Calculated properties

[r2SCAN meta-GGA] Y2CrZnC in P4/mmm: resistivity times mean free path along worst axis = 32.1 ×10⁻¹⁶ Ω m², spin polarisation of current = 27 %
[r²SCAN+rVV10] Au1 S2 Te3 Y6 in C2/m: resistivity times mean free path along worst axis = 35.4 ×10⁻¹⁶ Ω m²